formula & case & functional & distance from the La atom to its nearest neighbour, O (charge -2) [Å] & displacement of the La atom from the lattice site (charge -2) [Å] \\
\hline
zeta-niobia & La incorporated on the Nb sublattice & r2SCAN & 2.20 & 0.22 \\